DFT results

DFT-PBEsol predicts that the (100) face of LaCoGe$_{3}$ (#107) (film 6.5 angstroms in thickness) has a density of states within about 0.2 eV of the Fermi energy of 0.532 states/eV per atom. DFT (LDA) gives V3AsN (Cmcm) a density of states within about 0.4 eV of the Fermi energy of 0.940 states/eV per atom. DFT-r2SCAN predicts that the F$_\text{O}$ defect (site 8 of 9) in La$_{4}$Y$_{2}$O$_{9}$ (#1) (substitution level 1/18) has a calculated largest eigenvalue gap in the neighborhood of the Fermi level of 3.248 eV and a calculated HOMO-LUMO gap of 0.684 eV. DFT-r2SCAN predicts that the Zr$_\text{Ru}$ defect in RuAl$_{2}$ (#139) (substitution level 1/9) has an energy of substitution of 3.55 eV. MACE-MPA-0 (machine-learned potential) predicts that the Ti$_\text{Zr}$ defect (site 1 of 2) in Zr$_{3}$N$_{2}$ (#12) (substitution level 1/21) has an energy of substitution of 0.42 eV. DFT (LDA) predicts that a two-dimensional (2D) nanosheet of In$_{2}$Ga$_{4}$Te$_{5}$Se (remark: doubtful) has an ionization potential of 5.21 eV. r2SCAN+D3(BJ) gives a sheet of LaGeI (P-3m1) (1 layer) a cleaving energy of 0.21 J/m². DFT-PBEsol gives the (001) face of Ti$_{8}$C$_{2}$N (#12) (film 13.4 angstroms in thickness) a work function Φ of 4.31 eV. DFT-PBEsol gives the neutral Ru$_\text{Co}$ defect in RuRhCo (#156) (pure-element reservoirs, 27-atom supercell) an E$_{form}$ of -0.07 eV. rev-vdW-DF2 predicts that Sb$_{3}$As$_{5}$Se$_{12}$ (#6) has a conduction-band effective mass of 0.32 m_0. DFT-HSE06 predicts that the (100) face of V$_{4}$Ru$_{4}$Ir$_{5}$ (#87) (film 14.5 angstroms in thickness) has a calculated electronic band gap of 0.00 eV. DFT-r2SCAN predicts that Sc$_{4}$TiIr$_{5}$ (#123) has a mean atomic volume of 16.3 Å^3/atom. DFT-PBEsol predicts that the (10$\bar{1}$0) face of Li$_{3}$SmBi$_{2}$ (#164) (film 8.1 angstroms in thickness) has a net magnetic moment μ of 0.91 Bohr magnetons per atom. DFT-PBEsol predicts that the Nb$_\text{Zr}$ defect in Zr$_{6}$C$_{2}$N (#162) (substitution level 1/18) has a density of states within about 0.4 eV of the Fermi energy of 0.837 states/eV per atom. vdW-DF-cx predicts that the (110) face of In$_{6}$AsSb$_{5}$ (#38) (film 8.4 angstroms in thickness) has a work function Φ of 4.10 eV. DFT-r2SCAN gives the Hg$_\text{Al}$ defect (next to 12 Al) in AgCu$_{2}$Al$_{4}$ (#166) (substitution level 1/16) a density of states within about 0.4 eV of the Fermi energy of 0.260 states/eV per atom. DFT-r2SCAN predicts that the (110) face of HfZrMoZn (#99) (film 4.8 angstroms in thickness) has a work function Φ of 4.16 eV. DFT-PBEsol predicts that the (100) face of Sr$_{2}$Zn$_{3}$As$_{2}$O$_{2}$ (#139) (film 8.1 angstroms in thickness) has a calculated electronic band gap of 0.46 eV. DFT-r2SCAN predicts that Fe$_{5}$Co$_{4}$Ge (#12) has a lattice parameter a of 12.08 Å, a b-axis lattice constant of 4.013 Å, a c-axis length of 4.957 Å, a calculated density of 8.445 g/cm³, a mean distance to the closest neighbouring atom of 2.437 Å and a conventional unit-cell parameter β of 106.0 deg. DFT-HSE06 gives Cd2Be4Se5S (P1) a formation energy per atom of -0.85 eV/atom. DFT-HSE06 predicts that the (110) face of Sc$_{2}$HfGa (#123) (film 9.0 angstroms in thickness) (remark: doubtful: it includes the strain energy of another functional's geometry) has a surface formation energy of 1.34 J/m². DFT-HSE06 predicts that the (11$\bar{2}$0) face of CoPtGe$_{4}$ (#166) (film 8.1 angstroms in thickness) has a work function Φ of 4.93 eV. DFT-PBEsol gives a neutral Pd vacancy (site 1 of 2) in Ti2WPd3Ge3 (Amm2) (36-atom cell) a density of states within about 0.4 eV of the Fermi energy of 0.738 states/eV per atom. DFT-r2SCAN gives BaSrPbS$_{4}$ (#11) an average bond length from Pb to its 4 closest atoms of 2.471 Å.